We ran r2SCAN on the Hf-Ti-Mn-Al compound Hf₂TiMnAl₃ (P6mm) (under uniaxial strain of +2% in the [112̄0] direction) (remark: doubtful; without LO-TO splitting) and found that its ω_max(Γ) is 462 cm-1.

We ran r2SCAN on As1 Cu3 Te4 (I4̄2m) (remark: without LO-TO splitting) and found that its ω_max(Γ) is 193 cm-1.

When HfIr₂Si₂ (hafnium iridium silicide) (I4/mmm) is calculated with HSE06 (remark: without LO-TO splitting), the ω_max(Γ) is 595 cm-1.

We ran PBEsol on Al2 C1 O1 (I4̄2d) (remark: without LO-TO splitting) and found that its ω_max(Γ) is 802 cm-1.

We ran BEEF-vdW on Al4 As2 N1 Sb1 (I4̄) (remark: without LO-TO splitting) and found that its ω_max(Γ) is 533 cm-1.

We ran r2SCAN on MgLuAlO₄ (magnesium lutetium aluminum oxide) (Imma) (remark: without LO-TO splitting) and found that its ω_max(Γ) is 675 cm-1.

We ran PBEsol on LaAgMo₂O₈ (lanthanum silver molybdenum oxide) (I4̄) (under 10 GPa) (remark: without LO-TO splitting) and found that its ω_max(Γ) is 882 cm-1.

When the Nb-Au compound Nb₃Au (Pm3̄n) is calculated with HISS (remark: without LO-TO splitting), the ω_max(Γ) is 276 cm-1.

When Al2 As1 In2 N2 P1 (Pmm2) (+2% (100) biaxial strain, out-of-plane dimension fixed) is calculated with MACE-MPA-0 (machine-learned potential) (remark: doubtful: it relaxed to a cell whose proportions differ from the given one's by over 8%; without LO-TO splitting), the ω_max(Γ) is 581 cm-1.

When C1 Hf2 N2 Zr1 (P3m1) (+3% uniaxial deformation along [112̄0], cell otherwise fixed) is calculated with r2SCAN (remark: without LO-TO splitting), the ω_max(Γ) is 597 cm-1.

When NaLiAgBi (F-43m) is calculated with LDA (remark: without LO-TO splitting), the ω_max(Γ) is 264 cm-1.

We ran PBEsol on CuInTe2 (I-42d) (+3.6% shear strain between [110] and [001]) (remark: without LO-TO splitting) and found that its ω_max(Γ) is 181 cm-1.

We ran r2SCAN on the Li-Pt-Sn compound Li₂PtSn (F4̄3m) (remark: without LO-TO splitting) and found that its ω_max(Γ) is 383 cm-1.

We ran PBEsol on AgCuIn2Te4 (I-4) (at 4 GPa) (remark: without LO-TO splitting) and found that its ω_max(Γ) is 202 cm-1.

We ran MACE-MPA-0+D3(BJ) (machine-learned potential) on Br1 S1 Sc1 (C2/m) (remark: without LO-TO splitting) and found that its ω_max(Γ) is 340 cm-1.

When Ba₂AgN (barium silver nitride) (R3m) is calculated with PBEsol (remark: without LO-TO splitting), the ω_max(Γ) is 341 cm-1.

When HgPbF₆ (mercury lead fluoride) (R3̄) (in the HgSnF₆ lattice) is calculated with HSE06 (remark: without LO-TO splitting), the ω_max(Γ) is 555 cm-1.

When the Mg-Pt-Au compound Mg₃Pt₂Au (P4/mmm) (+1.5% (110) biaxial strain, out-of-plane dimension fixed) is calculated with HSE06 (remark: without LO-TO splitting), the ω_max(Γ) is 302 cm-1.

When ordered GaAs₀.₅Sb₀.₅ (P3m1) (under 2 GPa) is calculated with PET-OMAD-S (machine-learned potential) (remark: without LO-TO splitting), the ω_max(Γ) is 256 cm-1.

When K₂VMnF₆ (potassium vanadium manganese fluoride) (Fm3̄m) is calculated with PBEsol (remark: without LO-TO splitting), the ω_max(Γ) is 495 cm-1.

When Cs3RbN6Cl2 (P4) is calculated with PBEsol (remark: without LO-TO splitting), the ω_max(Γ) is 2099 cm-1.

We ran LDA on Br1 Cl2 Ga1 (C2/m) (remark: without LO-TO splitting) and found that its ω_max(Γ) is 434 cm-1.

When the Ir-Cu compound IrCu₃ (Pm3̄m) is calculated with HSE06 (remark: without LO-TO splitting), the ω_max(Γ) is 239 cm-1.

When the Zr-Rh-Ni-In compound ZrRhNiIn (F4̄3m) is calculated with HSE06 (remark: without LO-TO splitting), the ω_max(Γ) is 189 cm-1.

We ran PET-OMAD-S (machine-learned potential) on the Ti-Nb-Mo compound TiNbMo₂ (Fm3̄m) (remark: without LO-TO splitting) and found that its ω_max(Γ) is 273 cm-1.

When C1 Ge3 Pb4 (P4̄m2) ((001) in-plane biaxial strain of +1.5%) is calculated with HSE06 (remark: without LO-TO splitting), the ω_max(Γ) is 393 cm-1.

We ran r2SCAN+D3(BJ) on Ca2In2Se5 (P-3m1) (remark: without LO-TO splitting) and found that its ω_max(Γ) is 291 cm-1.

When MoPt2-type CrNi₂ is calculated with SevenNet-l3i5 (machine-learned potential) (remark: without LO-TO splitting), the ω_max(Γ) is 268 cm-1.

When Ca2 Ge1 I6 (R3̄m) (in the Sr₂GeI₆ lattice) is calculated with rVV10 (remark: without LO-TO splitting), the ω_max(Γ) is 209 cm-1.

We ran PET-OMAD-S (machine-learned potential) on Ga4 Hg1 P4 S1 (R3m) (remark: without LO-TO splitting) and found that its ω_max(Γ) is 371 cm-1.

We ran HISS on La2PtTe (R-3m) (remark: without LO-TO splitting) and found that its ω_max(Γ) is 145 cm-1.

When O6 P2 Ra1 (P3̄1m) is calculated with r2SCAN+D4 (remark: without LO-TO splitting), the ω_max(Γ) is 914 cm-1.